## hydroxylated monoclinic HfO2(-111), with 2.3 terminal OH and 2.3 bridging OH per nm², surface Hf atom (bonded to 6 O, and to C of the adsorbate; 1.5 Å below the adsorbate-free surface's top heavy atom) beside intact adsorbed 1,3-dimethylimidazol-2-ylidene, coverage 0.76 per nm²
r2SCAN on r2SCAN+rVV10 geometries results
ground-state Bader charge of Hf: 2.65 e
final-state partial charge on Hf from Bader analysis, including the charge of the core hole: 2.76 e

## (101)-oriented α-cristobalite SiO2 with a single-silanol surface concentration of 4.9 × 10¹⁴ cm⁻², Hf atom (in C6H21HfN3O4Ta; bonded to 3 N and O) of the adsorbed product of the step Ta-O-H* + Hf(NMe2)4 → Ta-O-Hf(NMe2)3* + HNMe2 (earlier: TaCl5 binds at O-H and loses Cl as HCl, then H2O replaces the grafted group's Cl with OH, releasing HCl (four times)), coverage 0.61 per nm²
r2SCAN on r2SCAN+rVV10 geometries results
remark: the product may have lower forms
ground-state Bader charge of Hf: 2.35 e
final-state partial charge on Hf from Bader analysis, including the charge of the core hole: 2.37 e
Bader electrons gained by the adsorbate upon core-hole creation (overestimates the charge transfer): 0.09